DFT results

Crystal & Case & Theory & Remark & Free-surface segregation energy from a substitutional site in bulk Mo (negative if bound) (solute at its most stable site on either fracture surface) [eV] \\
\hline
Mo (bcc) sigma-5 (310)[001] symmetric tilt boundary containing Na & solute concentration at the boundary of 1 atom/0.78 nm² & r2SCAN & not checked against measurements & -4.18 \\